First-principles data

DFT (PBE) predicts that a (010)-oriented surface of monoclinic barium antimonide (BaSb2) (No. 12) (slab thickness = 10.3 Å) has a workfunction of 3.3 eV.
DFT (PBEsol) gives MgCuAs (P4/nmm) a density of states N(E) averaged over approximately E_F ± 0.2 eV of 0.064 states/eV per atom.
DFT (PBEsol) gives a (001)-oriented surface of monoclinic Rh-Co compound RhCo (No. 12) (slab thickness = 11.8 Å) a magnetic moment of 1.2 μB per atom.
DFT (LDA) gives a sheet of 1T-platinum(IV) selenide (3L) a cleaving energy of 0.4 J/m2.
SevenNet-l3i5+D3(BJ) (machine-learned potential) gives Ag substituting for Mg in MgZnO2 (Pmc21) (1 in 8) a ΔE_sub of 6.3 eV.
PBE+D3 gives a sheet of orthorhombic CuSe (cupric selenide) (No. 59) (2L) a workfunction of 4.9 eV.
DFT (PBE) gives the (10-10) surface of BaTaS3 (P63/mmc) (11.7 Å film) a workfunction of 2.9 eV.
rSCAN gives a neutral O interstitial in Cr2O3 (R-3c) (40-atom cell, Cr-rich) (remark: doubtful: it includes the strain energy of another functional's geometry) a formation energy E_f of 7.4 eV.